α-cristobalite SiO2(101) with 4.9 single silanols per nm², O atom (in CHO2Ru; bonded to C and Ru; accepting an H bond from O; one of 2 alike) of the adsorbed product of the step O-Ru(C5H5)* + HCOOH → O-Ru(O2CH)* + CpH (earlier: RuCp2 binds at O-H and loses Cp as CpH), coverage 0.61 per nm² by r2SCAN+rVV10 (remark: the product may have lower forms) => internuclear distance of the oxygen-carbon bond 1.28 Å, internuclear distance of the oxygen-ruthenium bond 2.15 Å, H···acceptor distance of the hydrogen bond accepted from O 1.74 Å, height h above the top non-H atom of the adsorbate-free slab 1.5 Å